the reaction cyclo[CH(SiI3)CHCHCHCH]* → cyclo[CH(SiI2)CHCHCHCH]* + I* on Si-terminated TaSi2(10-12) was studied in harmonic transition-state theory on optB88-vdW//rev-vdW-DF2 (remark: the same calculation in rev-vdW-DF2 missed its lab check on barriers; the surface itself rearranges), where its 300 °C reverse rate constant per site at unit coverages, log10(k/s⁻¹) equals -7.1.
The C_{O}–B_{Si} pair in alpha-quartz SiO₂ (P3₂21) (charge 0, spin 1/2, about C1 symmetry, nucleus: B with 2 O at 1.35 to 1.36 Å and 1 C at 1.55 Å, part of the defect, 1.55 Å from the atom with the most spin) was studied in DD-PBE0 on HSE06 geometries, where its ¹¹B isotropic HFCC equals -37.7 MHz, its ¹¹B anisotropic hyperfine constant b (A∥ = a + 2b) equals 1.85 MHz, its ¹¹B quadrupolar coupling constant C_Q equals 4.25 MHz and its spin-up minus spin-down electron count in the atom's Voronoi cell equals 0.009 electrons.
an unsupported 8-cation-layer (011) slab cleaved from ferroelectric o-HfO₂ (Pca21) (polarization along c, 1 F⁻ adsorbed on the positive surface and 1 O replaced by F on the negative surface per 37 Å² cell) was studied in r2SCAN+rVV10 (remark: not checked against measurements), where its effective CN in cation plane 1, counted from the surface toward which the polarization points equals 5.5, its effective CN in cation plane 2, counted from the surface toward which the polarization points equals 6.5, its effective CN in cation plane 3, counted from the surface toward which the polarization points equals 6.8, its effective CN in cation plane 4, counted from the surface toward which the polarization points equals 6.7, its effective CN in cation plane 5, counted from the surface toward which the polarization points equals 6.7 and its effective CN in cation plane 6, counted from the surface toward which the polarization points equals 6.7.
the reaction Al(CH3)3* → Al(CH3)2* + CH3* on Al-terminated θ-CuAl2(001) precovered with 15.7 Al per nm² (simulation cell of 1.46 nm² in the surface plane) was studied in r2SCAN+rVV10//rev-vdW-DF2 (remark: the same calculation in rev-vdW-DF2 missed its lab check on clean surfaces' barriers; the surface itself rearranges; an adsorbed state may be short-lived), where its activation energy (E_a) relative to the adsorbed reactant state equals 0.02 eV.
Within binary-encounter-Bethe (BEB) theory on Hartree-Fock orbitals with an ωB97M-V threshold, gaseous Zr(NMe2)2 (name: bis(dimethylamido)zirconium) (remark: not checked against measurements; its ionization threshold is unsure; Hartree-Fock's electronic state may differ from DFT's; a ground state's spin is unsure; spin-contaminated) is found to have a total ionisation cross section σ_ion for 8 eV electrons of 1.11 Å², a total ionisation cross section σ_ion for 10 eV electrons of 2.22 Å², a total ionisation cross section σ_ion for 12 eV electrons of 3.51 Å², a total ionisation cross section σ_ion for 15 eV electrons of 5.54 Å², a total ionisation cross section σ_ion for 20 eV electrons of 9.67 Å² and a total ionisation cross section σ_ion for 30 eV electrons of 15.6 Å².
The reaction H2 → H* + H* (opening one of the surface's Si-Si bonds) on Si(100)-(2×1):H with one H per dimer atom (lateral cell area: 1.18 nm²) was studied in HSE06-D3(BJ)//r2SCAN+rVV10 (remark: r2SCAN+rVV10 missed its lab check on barriers), where its reaction barrier from the adsorbed state equals 2.50 eV and its E_TS relative to the separated reactants equals 2.42 eV.
interstitial chlorine in amorphous indium gallium zinc oxide (In:Ga:Zn = 1:2:1) (where at net charge -1 it sits as a chloride ion forming a 2.31 Å Cl–Zn bond plus 2.96 Å and 2.99 Å Cl–In bonds, electron chemical potential at the CBM, referred to (1/2)Cl₂) was studied in DD-PBE0 (remark: a learned potential made the glass; not checked against measurements; one site in one model), where its formation energy of the defect in the -1 charge state equals -2.15 eV.
Within r2SCAN+rVV10, a polar Pca2_1 ZrO₂(001) slab between the (111) faces of two rhodium electrodes shorted together (thickness 8 cation planes, fcc-Rh strained in plane to the ferroelectric, atomically sharp interfaces, monodomain, polarization with respect to the cubic fluorite phase) (remark: the same calculation in HSE06 missed its lab check) is found to have a Schottky barrier for electrons Φ_Bn (P away from the contact) of 2.04 eV, a conduction-band offset from the electrode Fermi level (P toward the interface) of 2.41 eV, a hole Schottky barrier height with polarization pointing away from the interface of 2.37 eV and a hole Schottky barrier height with polarization pointing toward the interface of 2.00 eV.
Within r2SCAN+rVV10//rev-vdW-DF2, CN overlayer on Ti₅Si₃(0001) with both Si and Ti exposed (simulation cell of 1.44 nm² in the surface plane) (remark: not checked against measurements; run without spin, with rev-vdW-DF2's change with spin added; the program warned about an electronic state) is found to have an integral formation energy per adsorbate at 0.7 nm⁻² coverage, vs. CH₄(g), NH₃(g) and H₂(g) of 0.47 eV, an integral formation energy per adsorbate at 2.8 nm⁻² coverage, vs. CH₄(g), NH₃(g) and H₂(g) of 1.02 eV, an integral formation energy per adsorbate at 3.5 nm⁻² coverage, vs. CH₄(g), NH₃(g) and H₂(g) of 1.32 eV and an integral formation energy per adsorbate at 4.2 nm⁻² coverage, vs. CH₄(g), NH₃(g) and H₂(g) of 1.52 eV.
An O atom (bonded to 1 In, 1 Ga and 2 Zn; 3.16 Å from the defect) at interstitial H (charge +1; as a hydroxyl; nearest metals Ga at 2.4 Å, Ga at 2.5 Å, Zn at 2.7 Å, Ga at 3.0 Å and Ga at 3.1 Å) in InGaZnO₄ in the amorphous phase was studied in LAK on r2SCAN geometries (remark: such values missed their lab check; a learned potential made the glass), where its ¹⁷O C_Q equals 2.65 MHz.
Intact adsorbed trisilylamine on bare NiSi(010), in the setting Pnma, whose b is the shortest axis (coverage 0.89 per nm²) was studied in r2SCAN on r2SCAN+rVV10 geometries (remark: the thin slab distorts; the surface is metastable, as it has a lower form; partly dissociated, with a bond stretched by over 18%; at best metastable, as a reacted form is lower), where its WF after adsorption equals 4.16 eV.
beta-AgMgSb (at the r2SCAN equilibrium geometry) was studied in LAK, where its ⟨v_F⟩ equals 6.81 ×10⁵ m/s.
Within r2SCAN, an In atom (bonded to 6 O; 2.97 Å from the defect) at interstitial H (charge +1; as a hydroxyl; nearest metals In at 2.7 Å, In at 2.8 Å, In at 2.9 Å, In at 3.0 Å and In at 3.1 Å) in non-crystalline In–Ga–Zn oxide with [In]:[Ga]:[Zn] = 4:1:1 (remark: such values missed their lab check, which had only other elements; a learned potential made the glass; includes a lasting rearrangement of the glass) is found to have a ¹¹⁵In quadrupolar coupling constant C_Q of 341 MHz and a quadrupolar asymmetry parameter η_Q of 0.47.
Within HSE06 on r2SCAN geometries, an In atom (bonded to 5 O; to 6 O without the defect; 2.22 Å from the defect) at an O vacancy (charge +2; the missing O was bonded to 2 In and 1 Zn; nearest metals In at 1.9 Å, Zn at 2.0 Å, In at 2.2 Å, In at 3.0 Å and In at 3.2 Å) in amorphous In-Zn oxide (In:Zn = 5:1) (remark: such values missed their lab check, which had only other elements; a learned potential made the glass; the structure isn't a minimum in HSE06) is found to have a ¹¹⁵In quadrupolar coupling constant C_Q of -327 MHz.
Within r2SCAN, C segregated at the Σ5 (210)[001] symmetric tilt grain boundary in fcc Rh (solute concentration at the boundary of 1 atom/0.81 nm²) (remark: only its sign was checked against measurements; the host has moments that may be an artifact) is found to have a change in Griffith work of interfacial separation per solute atom (Rice-Wang, negative if embrittling), solute at the energetically preferred site on either fracture surface of -0.27 eV and an areal change in separation energy caused by the solute, for the most favorable site on either fracture surface of -0.05 J/m2.
Within transition-state theory on rev-vdW-DF2//r2SCAN+rVV10, the reaction CF3C2H4SH → C3H4F3S* + H* (by S-H scission) on bare Ru(0001) slab (cell footprint 1.01 nm², gas pressure set to 10 Pa) (remark: this method missed its lab check on sticking probabilities; an upper limit; no saddle was found) is found to have a log10 of the reactive uptake coefficient at 250 °C of 0.0.
Within ωB97M-V//ωB97X-D3(BJ), gaseous RhHF2 (name: difluorohydridorhodium) (remark: the singlet is spin-contaminated, so the true gap is probably about twice this) is found to have a triplet-to-singlet electronic energy change of 0.33 eV.
the gas-phase dissociative ionization e⁻ + GeMe3(OtBu) → GeMe3⁺ + OtBu + 2 e⁻ was studied in r2SCAN-D4//ωB97X-D3(BJ) (remark: not checked against measurements), where its 0 K thermochemical limit for the reaction equals 10.13 eV.
Within harmonic transition-state theory on optB88-vdW//rev-vdW-DF2, the reaction CHCHO* + O* → CHCO* + OH* on W(110) (remark: the same calculation in rev-vdW-DF2 missed its lab check on barriers) is found to have a log10 of the site-normalized forward rate constant in s⁻¹ at unit coverages, 200 °C of -8.5, a log10 of the site-normalized forward rate constant in s⁻¹ at unit coverages, 300 °C of -4.7, a log10 of the site-normalized forward rate constant in s⁻¹ at unit coverages, 400 °C of -2.1 and a 300 °C reverse rate constant per site at unit coverages, log10(k/s⁻¹) of 1.3.
A Ga atom (bonded to 4 O; 3.55 Å from the defect) at an O vacancy holding one H (charge +1; as H on metal; the missing O was bonded to 2 In and 1 Ga; nearest metals In at 2.1 Å, In at 2.1 Å, Ga at 2.8 Å, Zn at 3.7 Å and Ga at 3.9 Å) in non-crystalline In–Ga–Zn oxide with [In]:[Ga]:[Zn] = 2:1:1 was studied in HSE06 on r2SCAN geometries (remark: such values missed their lab check; a learned potential made the glass; includes a lasting rearrangement of the glass), where its C_Q(⁷¹Ga) equals 14.6 MHz.
an isolated system of one neutral calcium atom and one neutral thallium atom (most stable electronic state found, E = 0 for the dissociated atoms) was studied in scalar-relativistic CCSD(T) (remark: not checked against measurements; lacks spin-orbit coupling, which matters here), where its interaction potential at an internuclear distance of 2.8 Å equals 0.017 eV.
SiOCH(CH3)2 adsorbed on Si-terminated C49-TiSi2(021) (axes a < c < b) was studied in r2SCAN+rVV10//rev-vdW-DF2 (remark: the same calculation in rev-vdW-DF2 missed its lab check), where its formation energy relative to CH₄(g), H₂O(g), SiH₄(g) and H₂(g) equals 0.65 eV.
Within r2SCAN+rVV10, a vacuum-separated ZrO₂ (001) slab containing 6 cation planes and constructed from the tetragonal structure (space group P42/nmc) (indexing cell 3.6 Å × 3.6 Å × 5.2 Å, HF uptake of 2 per 26 Å² per side) (remark: not checked against measurements; it may have no barrier to the lower form; only metastable) is found to have an eff. coordination no., cation layer 1 from the surface, avg. of both faces of 6.6, an eff. coordination no., cation layer 2 from the surface, avg. of both faces of 6.9 and an eff. coordination no., cation layer 3 from the surface, avg. of both faces of 7.1.
Within HSE06 on r2SCAN+rVV10 geometries, a 5-layer stack of BN in Ab Bc Cb Ba Ac stacking (stacking sequence read from the bottom up, capital letters denote anions) (remark: not checked against measurements) is found to have an E_C(M) − E_vac,top of -0.867 eV, a contribution of layer 1 from the bottom to the conduction band minimum of 3 %, a contribution of layer 2 from the bottom to the conduction band minimum of 12 %, a contribution of layer 3 from the bottom to the conduction band minimum of 28 %, a contribution of layer 4 from the bottom to the conduction band minimum of 32 % and a contribution of layer 5 from the bottom to the conduction band minimum of 25 %.